* Ru2Al3 [I4/mmm], dissolved Y, rich limits set by the pure elements or spontaneous vacancies, ignoring other compounds: PBEsol on r2SCAN geometries (remark: the same calculation in r2SCAN missed its lab check; this route is in doubt) Ru-rich equilibrium activation enthalpy of diffusion via V_Ru, with its most stable site as the zero of energy 7.10 eV, equilibrium activation energy for diffusion by the Al vacancy mechanism, relative to its most stable site (Ru-rich limit) 3.29 eV, equilibrium activation energy for diffusion by the Ru vacancy mechanism, relative to its most stable site (Al-rich limit) 3.20 eV, Al-rich equilibrium activation enthalpy of diffusion via V_Al, with its most stable site as the zero of energy 4.98 eV